First-principles data

## Eu3InP3 (Pnma, #62)
r²SCAN+rVV10 results
mean Bader basin volume (Eu): 20.9 Å³
mean Bader basin volume (In): 20.1 Å³
mean Bader basin volume (P): 31.4 Å³